low-density amorphous InGaZnO₄ (5.53 g/cm³), Zn atom (neighbours O at 1.94, 2.00 and 2.03 Å; nearest metal Zn at 2.74 Å; 2.17 Å from the defect) at an O vacancy holding one H (charge 0; as H on metal; the missing O was bonded to 3 In and 1 Zn; nearest metals In at 1.8 Å, Zn at 2.2 Å, In at 2.5 Å, In at 2.7 Å and In at 2.8 Å); HSE06 on r2SCAN geometries (remark: a learned potential made the glass; it may ionize in a larger cell; this form is never the stable one in HSE06); net s spin on the atom (in its PAW sphere): 0.056 electrons; net p spin on the atom (in its PAW sphere): 0.053 electrons; net d spin on the atom (in its PAW sphere): 0.012 electrons
amorphous In-Ga-Zn-O (In:Ga:Zn = 1:2:1), H atom (neighbours Zn at 1.69 Å (which has 4 O); nearest O at 2.30 and 2.34 Å) with the most spin in its sphere at interstitial H (charge 0; as H on metal; nearest metals Zn at 1.7 Å, Zn at 2.6 Å, Ga at 2.9 Å, Ga at 3.2 Å and Zn at 3.3 Å); LAK on r2SCAN geometries (remark: a learned potential made the glass; the structure isn't a minimum in HSE06; this form is never the stable one in HSE06); net s spin on the atom (in its PAW sphere): 0.246 electrons
amorphous In-Ga-Zn oxide (In:Ga:Zn = 1:3:2), Zn atom (neighbours O at 1.91, 1.94, 1.97 and 2.07 Å; nearest metal Zn at 2.81 Å; 4.31 Å from the defect) at an O vacancy (charge +1; the missing O was bonded to 2 Ga and 1 Zn; nearest metals Ga at 1.7 Å, Zn at 2.9 Å, Ga at 3.0 Å, Ga at 3.1 Å and Ga at 3.3 Å); HSE06 on r2SCAN geometries (remark: a learned potential made the glass; this form is never the stable one in HSE06); net s spin on the atom (in its PAW sphere): 0.002 electrons; net p spin on the atom (in its PAW sphere): 0.002 electrons; net d spin on the atom (in its PAW sphere): 0.001 electrons
amorphous Ga₂O₃, Ga atom (neighbours O at 1.91, 1.98, 2.01, 2.03 and 2.29 Å; nearest metal Ga at 2.81 Å; 1.71 Å from the defect) with the most spin in its sphere at an O vacancy (charge +1; the missing O was bonded to 3 Ga; nearest metals Ga at 1.7 Å, Ga at 2.0 Å, Ga at 2.8 Å, Ga at 3.1 Å and Ga at 3.4 Å); HSE06 on r2SCAN geometries (remark: a learned potential made the glass; it may ionize in a larger cell; this form is never the stable one in HSE06); net s spin on the atom (in its PAW sphere): 0.092 electrons; net p spin on the atom (in its PAW sphere): 0.053 electrons; net d spin on the atom (in its PAW sphere): 0.008 electrons